crystal  case  theory  remark  result
amorphous InGaZnO4 with a surface OH density of 6.9 nm⁻²  surface O atom (bonded to Ga, and to Mo of the adsorbate; 1.3 Å below the adsorbate-free surface's top heavy atom; one of 2 alike) beside the adsorbed product of the step O-H* + O-MoF5* → (O)2MoF4* + HF (earlier: MoF6 binds at O-H and loses F as HF), surface coverage 0.86 nm⁻²  r²SCAN ΔSCF on r²SCAN+rVV10 geometries  its lab check passed, but had no case like this; one small patch, and a learned potential made the glass; the surface is metastable, as it has a lower form; the product may have lower forms; less sure, as electrons probably drifted into a level that the hole pulls down  O 1s BE (vs. E_vac of the adsorbate-free surface, one-point calibration to experiment) 536.37 eV; oxygen 1s core-electron binding energy shift (ΔCEBE) from the same level in the substrate 1.82 eV; ΔBE_final(O 1s) vs. substrate peak 0.15 eV
hydroxylated rutile SnO2(110), with 4.7 terminal OH and 4.7 bridging OH per nm²  surface O atom (bonded to Sn, and to Si of the adsorbate; accepting an H bond from O; level with the adsorbate-free surface's top heavy atom) beside the adsorbed product of the step O-H* + Si2Cl6 → O-Si(SiCl3)Cl2* + HCl (SiCl3 = trichlorosilyl), coverage 0.78 per nm²  r²SCAN ΔSCF on r²SCAN+rVV10 geometries  its lab check passed, but had no case like this; the product may have lower forms  O 1s BE (vs. E_vac of the adsorbate-free surface, one-point calibration to experiment) 536.30 eV; oxygen 1s core-electron binding energy shift (ΔCEBE) from the same level in the substrate 0.30 eV; O 1s initial-state shift vs. the substrate line -0.31 eV; ΔBE_final(O 1s) vs. substrate peak 0.61 eV
OH-terminated m-HfO2(001) (7.6 bridging OH nm⁻²)  O atom (bonded to C, and to Hf of the surface) of intact adsorbed acetic acid, surface coverage 0.95 nm⁻²  PBEsol ΔSCF on r²SCAN+rVV10 geometries  its lab check passed, but had no case like this; at best metastable, as a reacted form is lower  O 1s BE (vs. E_vac of the adsorbate-free surface, one-point calibration to experiment) 537.86 eV; oxygen 1s core-electron binding energy shift (ΔCEBE) from the same level in the substrate 2.46 eV
OH- and NH-covered beta-phase Si3N4(0001) (6.0 and 6.0 per nm², respectively)  surface O atom (bonded to Si, and to Al of the adsorbate; accepting an H bond from N; 0.1 Å below the adsorbate-free surface's top heavy atom) beside intact adsorbed AlMe2Cl, surface coverage 0.67 nm⁻²  HSE06 ΔSCF on r²SCAN+rVV10 geometries  its lab check passed, but had no case like this; the surface is metastable, as it has a lower form; a bond of the surface opens  O 1s BE (vs. E_vac of the adsorbate-free surface, one-point calibration to experiment) 536.25 eV
pristine Ir(111)  O atom (in C5O5W; bonded to C; O-C 1.17 Å; one of 2 alike) of the adsorbed product of the step W(CO)6 → W(CO)5* + CO*, surface coverage 0.98 nm⁻²  PBEsol ΔSCF on r²SCAN+rVV10 geometries  its lab check passed, but had no case like this; the product may have lower forms  BE(O 1s) relative to the Fermi edge with single-line experimental calibration 530.92 eV
chlorine-passivated Si0.5Ge0.5(100)-2×1 surface (one Cl on each dimer atom)  O atom (bonded to Si and Ge of the surface) of reacted O3 (split into 2 × O (on Si) and O (on Ge and Si)), surface coverage 0.82 nm⁻²  r²SCAN ΔSCF on r²SCAN+rVV10 geometries  one random arrangement of the alloy; other products may be lower  O 1s BE (vs. E_vac of the adsorbate-free surface, one-point calibration to experiment) 536.61 eV
hydroxylated wurtzite ZnO(0001), with 5.6 bridging OH per nm²  surface O atom (bonded to H and Zn, and to In of the adsorbate; 0.6 Å above the adsorbate-free surface's top heavy atom) beside the adsorbed product of the step O-H* + InCp → O-In* + CpH, coverage 0.92 per nm²  HSE06 ΔSCF on r²SCAN+rVV10 geometries  its lab check passed, but had no case like this; the slab has an unscreened polarization field; the slab's own field lowers the top's lines by roughly 0.2 eV against the substrate's; the product may have lower forms  O 1s BE (vs. E_vac of the adsorbate-free surface, one-point calibration to experiment) 534.39 eV; oxygen 1s core-electron binding energy shift (ΔCEBE) from the same level in the substrate 1.28 eV
surface-hydroxylated bixbyite-structured In2O3(111) bearing 3.4 bridge-bonded OH per nm²  O atom (in C2H6InO; bonded to C and In; accepting an H bond from O) of the adsorbed product of the step O-InMe2* + H2O2 → O-InMe(OMe)* + H2O (earlier: InMe3 binds at O-H and loses Me as CH4), surface coverage 0.56 nm⁻²  HSE06 ΔSCF on r²SCAN+rVV10 geometries  its lab check passed, but had no case like this; the product may have lower forms  O 1s BE (vs. E_vac of the adsorbate-free surface, one-point calibration to experiment) 535.32 eV; oxygen 1s core-electron binding energy shift (ΔCEBE) from the same level in the substrate 1.49 eV
hydroxylated (010) surface of β-Ga2O3 with OH densities of 5.8 nm⁻² (terminal) and 5.8 nm⁻² (bridging)  surface O atom (bonded to H and Ga, and to Ti of the adsorbate; 0.4 Å below the adsorbate-free surface's top heavy atom; one of 2 alike) beside the adsorbed product of the step O-H* + TiCl4 → O-TiCl3* + HCl, surface coverage 0.73 nm⁻²  PBEsol ΔSCF on r²SCAN+rVV10 geometries  its lab check passed, but had no case like this; the product may have lower forms  O 1s BE (vs. E_vac of the adsorbate-free surface, one-point calibration to experiment) 537.26 eV; oxygen 1s core-electron binding energy shift (ΔCEBE) from the same level in the substrate 1.49 eV
OH-terminated m-ZrO2(-111) (4.5 bridging OH nm⁻²)  surface O atom (bonded to 3 Zr, and to Si of the adsorbate; 0.9 Å below the adsorbate-free surface's top heavy atom) beside intact adsorbed SiH2I2, surface coverage 0.75 nm⁻²  r²SCAN ΔSCF on r²SCAN+rVV10 geometries  its lab check passed, but had no case like this; at best metastable, as a reacted form is lower; a bond of the surface opens  O 1s BE (vs. E_vac of the adsorbate-free surface, one-point calibration to experiment) 535.12 eV; oxygen 1s core-electron binding energy shift (ΔCEBE) from the same level in the substrate 0.46 eV; O 1s initial-state shift vs. the substrate line 0.25 eV; ΔBE_final(O 1s) vs. substrate peak 0.21 eV
amorphous SiO2 with a surface OH density of 4.1 nm⁻²  O atom (in CH5OSi; bonded to H and Si; accepting an H bond from O) of the adsorbed product of the step O-SiHMe(OEt)* + H2O → O-SiHMe(OH)* + EtOH (earlier: SiHMe(OEt)2 binds at O-H and loses OEt as EtOH), surface coverage 0.69 nm⁻²  PBEsol ΔSCF on r²SCAN+rVV10 geometries  its lab check passed, but had no case like this; one small patch, and a learned potential made the glass; the surface is metastable, as it has a lower form; the product may have lower forms  O 1s BE (vs. E_vac of the adsorbate-free surface, one-point calibration to experiment) 538.69 eV; oxygen 1s core-electron binding energy shift (ΔCEBE) from the same level in the substrate 0.52 eV
sandwich of non-crystalline ZrO2 between TiN(001) slabs (oxygen content raised by 5.2 atoms per nm²)  O atom (bonded to 1 H at 0.98 Å, 1 Ti at 2.18 Å and 2 Zr at 2.32 to 2.50 Å; bonded to the added H; 2.0 Å into the amorphous ZrO2 from the electrode's outer plane) at interstitial H (2.0 Å into the amorphous ZrO2 from the electrode's outer plane) in a stack  LAK ΔSCF on r²SCAN geometries  atoms' shifts narrowly missed their lab check; one small model of the interface; the oxide's binding energies are probably too high  O 1s CEBE (zero at E_F, scale calibrated to one measured line) 531.93 eV